Ta₅Sn₂C₃ (tantalum tin carbide) (space group #166) was studied in PET-OMat-S (machine-learned potential), where its formation energy equals -0.44 eV per atom.
Within DFT-LDA, MgCd₃SeTe₃ (space group #156) is found to have a formation energy of -0.50 eV per atom.
anatase-type stannic oxide (space group #141) was studied in HSE, where its formation energy equals -1.67 eV per atom. In the lab, SnO2 (cassiterite, P42/mnm) shows a formation enthalpy of -581 kJ/mol (298 K).
Within HSE, the Nb-Ru-Mo compound Nb₃Ru₂Mo₄ (space group #164) is found to have a formation energy of 0.02 eV per atom.
Within MACE-MPA-0 (machine-learned potential), Pb₃Nb₂ZrO₉ (lead niobium zirconium oxide) (space group #164) is found to have a formation energy of -2.22 eV per atom.
Within r²SCAN+rVV10, Ge₃Sc₂Se₂Te₄ (space group #160) is found to have a formation energy of -0.67 eV per atom.
the Sc-Pd-Ni compound Sc₃PdNi₂ (space group #123) was studied in RPA@r²SCAN, where its formation energy equals -0.63 eV per atom.
Sr₂Sb₂O₂Se₃ (space group #12) was studied in MACE-MPA-0 (machine-learned potential), where its formation energy equals -1.60 eV per atom.